With r²SCAN, we obtain for TaRu2Pt (P4/mmm) a formation energy of -0.50 eV/atom. With r2SCAN+rVV10, we obtain for Br<sub>6</sub>HgNa<sub>2</sub>Zn (R32) a formation energy of -1.13 eV/atom. Calculations on Cs<sub>4</sub>O<sub>10</sub>Pa<sub>3</sub> (I4/mmm) with r²SCAN yield a formation energy of -3.02 eV/atom. Calculations on IrO<sub>6</sub>SrY (P-31c) with r²SCAN yield a formation energy of -2.07 eV/atom. With r2SCAN+U, we obtain for Br<sub>5</sub>GaU (C2/c) a formation energy of -1.27 eV/atom. With r2SCAN+rVV10, we obtain for potassium hexaiodotechnetate (K<sub>2</sub>TcI<sub>6</sub>) (P2<sub>1</sub>/c) a formation energy of -0.90 eV/atom. Calculations on Cl<sub>6</sub>Cu<sub>2</sub>Ga (C2/m) with r2SCAN+U+rVV10 yield a formation energy of -0.97 eV/atom. With r²SCAN, we obtain for Mg2Ni3Ge (P63/mmc) a formation energy of -0.35 eV/atom. With r2SCAN+U, we obtain for CuMg<sub>30</sub>MnO<sub>32</sub> (P4/mmm) a formation energy of -2.94 eV/atom. With r2SCAN+rVV10, we obtain for Li2SrZrCl8 (P-1) a formation energy of -2.30 eV/atom. With r²SCAN, we obtain for BaCa<sub>2</sub>O<sub>8</sub>Os (P-1) a formation energy of -2.09 eV/atom. Calculations on AmHf(BO3)2 (R-3c) with r²SCAN yield a formation energy of -3.08 eV/atom.